First-principles data

4H-silicon carbide, oxygen in an interstitial position (Oᵢ), 4H polytype, charge state -2
functional: r2SCAN meta-GGA
nearest-neighbor O–Si distance: 1.77 Å
spring constant for stretching between oxygen and the closest silicon atom: 7.5 eV/Å²
O–Si distance (2nd to 4th nearest Si atoms): 1.79 Å
O–Si stretching force constant for the 2nd to 4th nearest Si atoms: 5.5 eV/Å²
separation between the oxygen atom and each of its 3 nearest carbon atoms: 2.31 Å
spring constant along the O–C axis for each of the 3 nearest C atoms: 9.0 eV/Å²

β-silicon nitride, nitrogen-site oxygen (O(N)), N(2c) site on the C_3 axis, defect charge +1
functional: r2SCAN meta-GGA
separation between the oxygen atom and each of its 3 nearest silicon atoms: 1.80 Å
spring constant along the O–Si axis for each of the 3 nearest Si atoms: 5.0 eV/Å²